[PBEsol on r2SCAN geometries] additional nickel atom in the amorphous Si2N2O matrix, charge 0 e, most stable site in each amorphous cell, cell-averaged (remark: not checked against measurements; a learned potential made the glass): solution energy (against bulk Ni) = 1.34 eV, solution energy (against a free Ni atom) = -4.12 eV
[PBEsol on r2SCAN geometries] additional nickel atom in the amorphous Si4O5N2 matrix, charge 0 e, most stable site in each amorphous cell, cell-averaged (remark: not checked against measurements; a learned potential made the glass): solution energy (against bulk Ni) = 1.35 eV, solution energy (against a free Ni atom) = -4.10 eV
[RPBE on r2SCAN geometries] Mo3Al (Pm-3n), Co on Al's site, rich limits set by the pure elements or spontaneous vacancies, ignoring other compounds (remark: not checked against measurements): solution energy (Mo-rich, Co from bulk Co) = 0.50 eV, solution energy (Al-rich, Co from bulk Co) = 1.42 eV
[PBEsol on r2SCAN geometries] tantalum disilicide (P6222, hexagonal), point defect Sb_Ta (remark: not checked against measurements): solution energy (against bulk Sb and bulk Ta) = 5.73 eV
[optB86b-vdW on r2SCAN geometries] titanium monosilicide (Pnma, orthorhombic), point defect Re_Si, chemical-potential range limited by precipitation of the pure elements or by vacancies forming spontaneously, without other compounds as competing phases (remark: not checked against measurements): solution energy (Ti-rich, Re from bulk Re) = 0.86 eV, solution energy (Si-rich, Re from bulk Re) = 2.40 eV
[PBE0-D3(BJ) on r2SCAN+rVV10 geometries] amorphous As2Se3 network, one CO2 molecule, deepest energy well in a single cell, centered 2.81 Å from the closest atom of the undisturbed matrix, with a closest contact of 3.11 Å between O and As (remark: not checked against measurements; a learned potential made the glass): solution energy (from the free gas, negative if bound) = -0.28 eV
[optB86b-vdW on r2SCAN geometries] NiSi2 (Fm-3m), Li on Si's site (remark: not checked against measurements; may not be converged with the cell's size): solution energy (against bulk Li and bulk Si) = -0.91 eV
[RPBE on r2SCAN geometries] additional lithium atom in the amorphous Ta50N32O18 matrix, geometry-optimized from the largest cavities, site average (remark: not checked against measurements; a learned potential made the glass; the glass settled further at some sites): solution energy (against bulk Li) = -1.08 eV
[PBEsol on rescaled r2SCAN geometries] vanadium disilicide (P6222, hexagonal), B at a vacancy trap on the V sublattice, B with 4 Si and 3 V neighbors, incl. vacancy formation, μ_B from B2H6 with H2 released, μ_V from pure V (remark: not checked against measurements): solution energy (without zero-point energy) = 4.27 eV, solution energy (with zero-point energy from r2SCAN) = 3.96 eV
[RPBE on r2SCAN geometries] Zr (P63/mmc), V on Zr's site (remark: not checked against measurements): solution energy (against bulk V) = 0.91 eV
[PBEsol on rescaled r2SCAN geometries] Ti2AlN (P63/mmc), F trapped at a vacancy of N, F next to 6 Ti, including the vacancy's formation, F taken from HF with release of H2, removed N referred to the pure element (remark: not checked against measurements): solution energy (without zero-point energy) = 4.41 eV, solution energy (with zero-point energy from r2SCAN) = 4.35 eV
[RPBE on r2SCAN geometries] titanium disilicide (Cmcm, orthorhombic), point defect W_i (remark: not checked against measurements): solution energy (against bulk W) = 3.98 eV